Compound, Theory, Relative total energy (P42/nmc phase taken as zero) [meV atom⁻¹]
monoclinic O2Zr, rMS-RPBEl, -34.75